First-principles data

We ran RPBE on r²SCAN+rVV10 geometries on a shorted parallel-plate capacitor made of (0001)-oriented WZ AlN and (111)-oriented, titanium-terminated TiN electrodes (8 cation planes thick, rock-salt TiN strained to fit the film, abrupt single-domain model, with 1/3 N removed for each outermost cation at its top interface, polarized away from the top interface) (remark: not checked against measurements; includes any change in the interface's reconstruction) and found that its energy change from the stoichiometric interface (relative to N2 at 0 K, uncorrected) is 3.20 eV per N removed.